First-principles data

F12 Mn1 Pb1 Tl4 (space group R-3m, #166) (at 6 GPa) was studied in DFT-PBEsol, where its unit-cell edge length a equals 5.735 Å, its unit cell dimension c equals 27.86 Å, its mass per unit volume equals 8.208 g/cm^3, its mean nearest-neighbour (NN) spacing equals 2.135 Å and its average nearest-neighbor distance at the 6-coordinate Pb site equals 2.067 Å. Within DFT-r2SCAN, Co2 Mn1 Zn3 (space group Cmmm, #65) is found to have a magnetization M of 1.03 Bohr magnetons per atom. Within r2SCAN+rVV10, Cd2 Pb3 S5 (space group I4/mmm, #139) (-1.5% biaxial strain in the (100) plane) is found to have a m_e* of 0.24 m0. Within PET-OMat-S (machine-learned potential), Ca1 In2 (space group P63/mmc, #194) (+4.5% biaxial strain in the (11-20) plane) is found to have a strain energy of 21.54 meV per atom and a mean in-plane stress σ_∥ (positive = tensile) of 2.552 GPa. Within B1WC, C10H14FeN4O12 (space group P-1, #2) is found to have a computed band-gap energy of 1.77 eV. S4 Se2 V1 W2 (space group P3m1, #156) (spins ferromagnetic) was studied in DFT (LDA), where its electronic density of states near the Fermi level (within about 0.4 eV) equals 0.262 states/eV per atom, its spin polarization P close to the Fermi level equals -1.99 % and its max. atomic spin moment m_s equals 0.456 μ_B. Within r2SCAN+D3(BJ), niobia (space group P-1, #2) (at 8 GPa) is found to have a computed band-gap energy of 2.63 eV. When Nb2O5 (phase not stated) is measured, the band gap is 3.4 eV (n-type). Within DFT-r2SCAN, Y2Ni4AlSi3 (space group P-4m2) is found to have an enthalpy of formation of -0.85 eV per atom. Ni2 Sn3 (space group P-3m1, #164) was studied in MACE-MPA-0 (machine-learned potential), where its lowest zone-center optical phonon frequency (negative if imaginary) equals 56.18 cm^-1. Within MACE-MPA-0 (machine-learned potential), Hf1 O6 Pt1 Sr2 (space group C2/m, #12) (at 20 GPa) is found to have an average volume per atom of 12.0 Å^3/atom. Within r2SCAN+SOC, Ga2 Hf3 (space group P4/mbm, #127) is found to have an electronic density of states near the Fermi level (within about 0.2 eV) of 0.993 states/eV per atom. Within v2-sregTM, K2CAs2 (space group I4/mmm) (remark: doubtful) is found to have a m_e* of 1.00 m0. Within r2SCAN+rVV10, Hf1 Nb1 S3 Te1 (space group P3m1, #156) (+1.5% uniaxial strain along [1-100]) is found to have an electronic density of states near the Fermi level (within about 0.2 eV) of 0.508 states/eV per atom, a strain energy of 1.875 meV per atom and a σ_uniaxial (tensile > 0) of 1.804 GPa. Within vdW-DF-cx, Nb6 Ni1 V5 (space group Immm, #71) is found to have an electronic density of states near the Fermi level (within about 0.4 eV) of 1.274 states/eV per atom. Lu1 Mg2 O6 W1 (space group C2/m, #12) was studied in DFT-r2SCAN, where its average volume per atom equals 11.7 Å^3/atom. Ca1 Cu1 O2 (space group Cmmm, #65) (+1.5% uniaxial strain along [001]) was studied in DFT-HSE06, where its average volume per atom equals 11.9 Å^3/atom. Within revM06, ordered Cd0.6Zn0.4Te0.8Se0.2 (space group Cm, #8) (at 6 GPa) is found to have a computed direct gap E_g,dir of 3.334 eV. Within DFT-PBEsol, Hg2 Mg1 S1 Se2 (space group Cmc21, #36) is found to have a unit-cell edge length a of 12.68 Å, a length of lattice vector b of 7.308 Å, a unit cell dimension c of 6.920 Å, a mass per unit volume of 6.376 g/cm^3 and a mean nearest-neighbour (NN) spacing of 2.527 Å. Cu1 Mg2 S4 Sc1 (space group I-42m, #121) was studied in DFT-PBEsol (remark: without LO-TO splitting), where its highest Γ-point phonon frequency equals 355 cm^-1. ordered LaAgAl0.5In0.5Ga2 (space group Pmm2, #25) was studied in DFT-PBEsol, where its θ_D^el equals 281.0 K. Within DFT-PBEsol, Au3 Ni4 (space group C2/m, #12) (spins alternating (010) planes) is found to have a magnetization M of 0.00 Bohr magnetons per atom. C10H10O4Se2 (space group P-1, #2) (on the lattice of C10H10O4S2) was studied in r2SCAN+rVV10 (remark: doubtful), where its m_e* equals 1.54 m0. Within MACE-MPA-0 (machine-learned potential), Ga1 Mn1 Nb1 Ru1 (space group F-43m, #216) is found to have an enthalpy of formation of -0.32 eV per atom. Li3 Na1 S2 Se2 Zr1 (space group Cmm2, #35) was studied in DFT-HSE06, where its computed band-gap energy equals 3.85 eV.